Simulation summary

compound  space group  method  result
Ti$_2$WIn  P4/mmm  r2SCAN  theoretical energy band gap 0.00 eV
GaRhSb$_2$O$_8$  Imm2  r2SCANh  volume 10.8 Å³ per atom